Simulation summary

hybrid DFT (HSE06) gives substitutional vanadium on the titanium site in D019 Ti3In (P63/mmc, no. 194) (1 in 18) (remark: doubtful: it includes the strain energy of another functional's geometry) a substitution energy of 0.40 eV. DFT (r2SCAN) gives the point defect V_Co^× (next to 8 Co, 2 Nb and 2 Ta) in orthorhombic TiTaNbCo9 (Amm2, no. 38) (24-atom cell, from the pure elements) (remark: doubtful: the cells may differ in a second way, such as a distortion that only some of them made, so their differences needn't come from the stated change) a formation enthalpy of 0.79 eV. BLYP gives the (001) surface of YPt2Ge (Pnma) (8.3 Å film) (remark: doubtful: it includes the strain energy of another functional's geometry) a surface energy per unit area of 0.90 J/m^2. r²SCAN+SOC gives the (001) surface of Y2Sb (P4/nmm) (8.4 Å film) (remark: doubtful: it includes the strain energy of another functional's geometry) a surface energy per unit area of 0.86 J/m^2. r²SCAN+SOC predicts that orthorhombic ScGe2 (Fddd, no. 70) has a DOS near E_F (about ±0.4 eV) of 0.397 states/eV per atom. optB88-vdW predicts that a (110)-oriented film of MgY2Ag (about 10 Å thick, with Au for the outermost Ag) has a work function φ of 3.76 eV. DFT (r2SCAN) gives the (11-20) surface of PtAgBi2 (P-3m1) (8.9 Å film) a DOS near E_F (about ±0.2 eV) of 0.438 states/eV per atom. DFT (r2SCAN) predicts that the (010) facet of tetragonal IrGaAl4 (I41/amd, no. 141) (6.3 Å film) has a work function φ of 4.57 eV. DFT-LDA gives trigonal Hf3TaS7Se (P3m1, no. 156) a DOS near E_F (about ±0.4 eV) of 0.241 states/eV per atom. DFT-LDA gives a neutral S vacancy in In3GaTe3S (Cm) (32-atom cell, from the pure elements) (remark: doubtful: it includes the strain energy of another functional's geometry) a formation enthalpy of 2.40 eV. HSE12s gives the (001) facet of orthorhombic Pt6Ni5P (Immm, no. 71) (5.7 Å film) (remark: doubtful: the run may have ended in a false, metastable or unconverged electronic or spin state) a total magnetic moment per atom of 0.70 μ_B/atom. DFT-LDA gives the (100) facet of tetragonal Zr2Sb (I4/mmm, no. 139) (10.2 Å film) a computed energy band gap of 0.00 eV.